rhombohedral ordered Cd0.4Hg0.6S (R3m), under uniaxial strain of +2.4% in the [1-100] direction, other dimensions fixed by HSE06 hybrid DFT -> calculated electronic band gap 0.86 eV
monoclinic HfPt2Se6 (C2/m) by GLLB-SC -> calculated electronic band gap 0.76 eV
triclinic C8H6N2O2S4 (P-1) by HSE06+D3(BJ) -> calculated electronic band gap 1.84 eV
trigonal NbTi2O6 (P312) by HLE17 -> calculated electronic band gap 0.00 eV
tetragonal Tl2MnF5 (P4/mmm) by PBEsol+DMFT -> calculated electronic band gap 3.04 eV
trigonal TiPt2S5Se (P3m1), +2% (0001) biaxial strain by N12 (remark: doubtful: the gap is so narrow that the bands may be crossed or inverted) -> calculated electronic band gap 0.09 eV
rhombohedral Ba3In4O9 (R32) by DD-RSH-CAM -> calculated electronic band gap 3.91 eV
monoclinic C6H5ClN2O2 (Pc), at 1 GPa by HSE06+D3(BJ) -> calculated electronic band gap 2.10 eV
Ti4O5 (I4/m), +3% uniaxial strain along [001] by r2SCAN meta-GGA -> calculated electronic band gap 0.00 eV
rhombohedral Sc4PdPt2Ga (R-3m), ε_[0001] = +1.5%, uniaxial by HSE06 hybrid DFT -> calculated electronic band gap 0.00 eV
trigonal Cd3ZnS3Te (P3m1), at 3 GPa by r2SCAN meta-GGA -> calculated electronic band gap 0.21 eV
V2Ni2Au (P4/mbm) by OFR2 -> calculated electronic band gap 0.00 eV